Computed values

At the PBEsol level, LiPtH$_{2}$ (P4/mmm) shows a magnetic moment per atom of 0.00 μB per atom.
According to r2SCAN, WSi$_{2}$N$_{4}$ (R3m) has a magnetic moment per atom of 0.00 μB per atom.
At the r2SCAN level, LiPbBiF8 (I-4) shows a magnetic moment per atom of 0.00 μB per atom.
At the r2SCAN level, Sr$_{2}$YbTl$_{2}$H$_{2}$ (I4/mmm) shows a magnetic moment per atom of 0.00 μB per atom.
At the HSE06 level, Sr2La2P3H (P4/mmm) shows a magnetic moment per atom of 0.00 μB per atom.
At the r2SCAN+rVV10 level, KBaSb (P63/mmc) shows a magnetic moment per atom of 0.00 μB per atom.
According to r2SCAN+rVV10, ZrPdIn (P$\bar{6}$2m) has a magnetic moment per atom of 0.00 μB per atom.
According to r2SCAN+rVV10, AuAlGeS$_{4}$ (I$\bar{4}$) has a magnetic moment per atom of 0.00 μB per atom.